compound  space group  case  theory  remark  result
Li2MoOF5  Cm  neutral point defect Cu_i, 27-atom cell  BLYP  doubtful: the moment doesn't fit the electron count, so bands are partly filled on this k-mesh  net spin moment of the cell 3.76 μB; largest spin moment on one atom 1.449 μB
TaNb2MoS8  P-6m2  neutral point defect Nb_i, 48-atom cell  HSE12s  -  net spin moment of the cell 3.233 μB; largest spin moment on one atom 0.605 μB
Ba2SrB2O6  C2/m  neutral Cu interstitial, 33-atom cell  AM05  doubtful  net spin moment of the cell 0.325 μB; largest spin moment on one atom 0.081 μB
monoclinic ZrO2  P21/c  Ca substituting for Zr, 1 in 8  mBEEF  -  net spin moment of the cell 2 μB; largest spin moment on one atom 0.554 μB
CsNaHgS2  Cmme  point defect Li_Hg, 1 in 6  HISS  -  net spin moment of the cell 1 μB; largest spin moment on one atom 0.305 μB
zinc-blende CdS  F-43m  Ir substituting for Cd, 1 in 16  r2SCAN  -  net spin moment of the cell 3 μB; largest spin moment on one atom 1.589 μB
Ba2ZnO3  No. 15  B dopant on a Zn site, 1 in 4  PBEsol  doubtful  net spin moment of the cell 0.304 μB; largest spin moment on one atom 0.020 μB
ordered In0.25Ga0.25Al0.5N  P3m1  point defect C_N (site 7 of 8), 1 in 24  mTASK  doubtful  net spin moment of the cell 1 μB; largest spin moment on one atom 0.340 μB
AmOCl (americium(III) oxychloride)  P4/nmm  neutral point defect Va_O, 24-atom cell  HSE06  -  net spin moment of the cell 50 μB; largest spin moment on one atom 5.477 μB
RbAgSiF6  P312  neutral point defect F_i, 27-atom cell  r2SCAN  -  net spin moment of the cell 1 μB; largest spin moment on one atom 0.331 μB
CdZn2S2Se  Cm  point defect Ag_Cd (next to 4 S), 1 in 6  HSE06  doubtful  net spin moment of the cell 0.000 μB; largest spin moment on one atom 0.000 μB
RbK2SbBr6  R3  neutral point defect Va_K (site 1 of 2), 40-atom cell  MGGAC  -  net spin moment of the cell 1.002 μB; largest spin moment on one atom 0.058 μB
Mg2SiO4 (dimagnesium silicate)  P-3m1  point defect Pt_Mg (site 2 of 2), 1 in 12  r²SCAN+D3(BJ)-ATM  -  net spin moment of the cell 2 μB; largest spin moment on one atom 1.297 μB
BaSrSe2O6  R-3  neutral H interstitial, 30-atom cell  r2SCAN  -  net spin moment of the cell 1 μB
Ba2P7I  P2_1/m  point defect S_P (site 5 of 5), 1 in 28  AM05  -  net spin moment of the cell 1 μB; largest spin moment on one atom 0.316 μB
CsKSeF6  P312  neutral point defect K_i, 27-atom cell  mBJ  -  net spin moment of the cell 1 μB; largest spin moment on one atom 0.242 μB
BaAgSb  P63/mmc  Ni substituting for Ag, 1 in 8  LDA  doubtful: the moment doesn't fit the electron count, so bands are partly filled on this k-mesh  net spin moment of the cell 0.555 μB; largest spin moment on one atom 0.296 μB
Sr2TlSbO6  R-3  neutral Sr vacancy, 30-atom cell  PBEsol+SOC  doubtful: the moment doesn't fit the electron count, so bands are partly filled on this k-mesh  net spin moment of the cell 1.891 μB; largest spin moment on one atom 0.266 μB; largest orbital moment on one atom, in size 0.005 μB
GaAsS3Se  P1  neutral point defect Va_As, 36-atom cell  MGGAC  -  net spin moment of the cell 1.007 μB; largest spin moment on one atom 0.270 μB
CdO  Pmmn  neutral Cd vacancy (site 2 of 2), 24-atom cell  PBEsol  -  net spin moment of the cell 2 μB; largest spin moment on one atom 0.347 μB
YScInN3  Imm2  neutral point defect Va_In, 30-atom cell  r2SCAN  -  net spin moment of the cell 2.926 μB; largest spin moment on one atom 0.297 μB
CsB3H3  Fm-3m  neutral point defect Cs_i, 28-atom cell  PBEsol  doubtful  net spin moment of the cell 0.332 μB; largest spin moment on one atom 0.016 μB
Rb2AgCrCl6  R-3  point defect Br_Cl, 1 in 18  r2SCAN  -  net spin moment of the cell 9 μB; largest spin moment on one atom 2.860 μB
CaBi2S4  -  neutral point defect Va_Bi in a sheet, 28-atom cell  r2SCAN  -  net spin moment of the cell 1 μB; largest spin moment on one atom 0.300 μB